DFT results

Within HSE06 ΔSCF on r2SCAN+rVV10 geometries, a surface O atom (bonded to Al, and to Si of the adsorbate; accepting an H bond from O; 0.4 Å below the adsorbate-free surface's top heavy atom) beside reacted SiMeCl3 (split into CH3Cl2Si (on O) and Cl (with no bond to the surface)) on amorphous Al₂O₃ with 7.2 OH groups/nm² (0.90 nm⁻² coverage) (remark: its lab check passed, but had no case like this; one small patch, and a learned potential made the glass; the surface is metastable, as it has a lower form; other products may be lower) is found to have a binding energy E_b of the oxygen 1s level with respect to the vacuum level of the surface without adsorbates (calibrated to one measured line) of 536.64 eV and an oxygen 1s core-electron binding energy shift (ΔCEBE) from the same level in the substrate of 0.65 eV. A surface O atom (bonded to H and Si, and to Sn of the adsorbate; 0.3 Å below the adsorbate-free surface's top heavy atom; one of 2 alike) beside intact adsorbed SnF4 on OH-terminated α-cristobalite SiO₂(101) bearing 4.9 single Si–OH groups per square nanometer (0.61 nm⁻² coverage) was studied in r2SCAN ΔSCF on r2SCAN+rVV10 geometries (remark: its lab check passed, but had no case like this), where its binding energy E_b of the oxygen 1s level with respect to the vacuum level of the surface without adsorbates (calibrated to one measured line) equals 539.73 eV, its oxygen 1s core-electron binding energy shift (ΔCEBE) from the same level in the substrate equals 1.76 eV, its O 1s BE shift from the substrate line (initial-state part only) equals 1.53 eV and its final-state term of ΔE_B(O 1s) relative to the substrate peak equals 0.23 eV. A surface O atom (bonded to 3 Hf; 1.2 Å below the surface's top heavy atom; one of 3 alike) of hydroxylated monoclinic HfO2(-111), with 2.3 terminal OH and 2.3 bridging OH per nm² was studied in HSE06 ΔSCF on r2SCAN+rVV10 geometries (remark: its lab check passed, but had no case like this), where its O 1s photoelectron peak position on a vacuum-referenced binding-energy scale calibrated with one experimental line equals 535.15 eV and its oxygen 1s core-electron binding energy shift (ΔCEBE) from the same level in the substrate equals -0.04 eV.